We ran PBE0-D3(BJ)//ωB97X-D3(BJ) on the gas-phase reaction Si(OCH3)3(CH2CH2CH3) + Si(NH2)4 → Si(NH2)3(NHSi(OCH3)2(CH2CH2CH3)) + CH3OH (second reactant: a molecular model of an amino group; surface modeled: silicon nitride) (remark: not checked against measurements) and found that its Δ_rH(298 K) is 25.1 kJ mol⁻¹.
When RhCl(PF₃)₂* on C₂H₅-precovered Rh(111), 5.1 C₂H₅ nm⁻² (A = 1.57 nm²) is calculated with RPBE//rev-vdW-DF2 (remark: the same calculation in rev-vdW-DF2 missed its lab check on clean surfaces), the binding energy to the surface (negative if bound) is 1.05 eV.
When a surface Ga atom (bonded to 5 O; 4.4 Å below the adsorbate-free surface's top heavy atom) beside intact adsorbed BCl3 on amorphous InGaZnO₄ bearing 6.9 OH groups per square nanometer (at a coverage of 0.86/nm²) is calculated with PBEsol ΔSCF on r²SCAN+rVV10 geometries (remark: its lab check passed, but had no case like this; one small patch, and a learned potential made the glass; the surface is metastable, as it has a lower form; its calibration, in a metal, may not carry over; a bond of the surface opens), the Ga 2p3/2 core ionization energy (relative to the vacuum level of the surface with no adsorbate, calibrated using one experimental peak) is 1121.70 eV.
When Pca2₁ Hf₀.₅Zr₀.₅O₂ with 6.25% Gd on cation sites, compensated by vacancies on 1.56% of O sites ((001)-oriented film at -3% biaxial strain, single Hf₁₅Zr₁₅Gd₂O₆₃ special quasirandom structure, lowest unconstrained polarization-switching path found for 32 formula units) is calculated with GGA-PBEsol (remark: not checked against measurements; the path passes a structure below both polar states), the activation barrier for ferroelectric switching is 23.4 meV per formula unit.
We ran r²SCAN+rVV10 on zincblende GaN with 4.17% Nd cation substitution (stress-free, Ga₄₆Nd₂N₄₈ SQS supercell, one configuration) and found that its mean q_B(Ga) is 1.65 e, its mean q_B(Nd) is 1.88 e and its mean q_B(N) is -1.65 e.
When wurtzite Al0.75Sc0.25N with Zn on 8.33% of the cation sites and O on 8.33% of the anion sites (stress-free, one quasi-random Al32Sc12Zn4N44O4 cell, single domain) is calculated with r²SCAN (remark: the same calculation in r2SCAN+rVV10 missed its lab check), the piezo coefficient d33 is 15.7 pm/V, the piezo coefficient d31 is -5.8 pm/V, the piezo coefficient d15 is -2.7 pm/V and the thin-film piezoelectric coefficient d33,f along c, substrate-clamped is 9.59 pm/V.
We ran ωB97M-V//r²SCAN+rVV10 on the reaction BuSH → SBu* + H* (by S-H scission; BuSH = butanethiol) on Ge(100)-(2×1):H with one H per dimer atom (supercell area of 1.28 nm²) (remark: r2SCAN+rVV10 missed its lab check on barriers) and found that its activation barrier from the adsorbed state is 1.59 eV and its ΔE‡ relative to the separated reactants is 1.10 eV.
When I atom transfer from adsorbed SiICH₂CHCH₂ to the Si-terminated NiSi₂(111) surface, leaving SiCH₂CHCH₂* is calculated with r²SCAN+rVV10//rev-vdW-DF2 (remark: not checked against measurements), the ΔE of reaction with adsorbates at infinite separation is -0.05 eV.
We ran r²SCAN+rVV10 on F2 adsorbed on hydroxylated rutile SnO2(110), with 4.7 terminal OH and 4.7 bridging OH per nm² (coverage 0.78 per nm², intact) (remark: at best metastable, as a reacted form is lower in r2SCAN+rVV10) and found that its smallest H-acceptor separation among surface-donated O-H···F hydrogen bonds is 2.04 Å and its maximum adsorption-induced F–F bond length change is 0.098 Å.
When Al(C₂H₅)₃F(a) → Al(C₂H₅)₃(a) + F(a) on RhAl(110)-Al/Rh is calculated with harmonic transition-state theory on RPBE//rev-vdW-DF2 (remark: a bond is so stretched that an adsorbate may be little more than its pieces), the log10(k_f/s⁻¹) at 200 °C is 8.8, the log10(k_f/s⁻¹) at 300 °C is 9.5 and the log10(k_f/s⁻¹) at 400 °C is 10.0.
When the gas-phase ion-pair formation e⁻ + SiCl3(SH) → SiCl2(SH)⁺ + Cl⁻ + e⁻ is calculated with PBE0-D3(BJ)//ωB97X-D3(BJ) (remark: not checked against measurements), the thermochemical threshold E_th(0 K) is 8.46 eV.
We ran LAK on substitutional Nb on the Hf site in the TiN(001)/m-HfO₂(010)/TiN(001) MIM stack, O-rich by 3.7 per nm² (site 2.9 Å from the electrode's outer plane (interface 1), 6 O neighbours, 9.4×10¹³ /cm²) (remark: one site in one model) and found that its Bader charge transfer from defect to electrode, in electrons gained by the electrode is 0.41 and its Bader charge of the Nb atom is 2.89 e.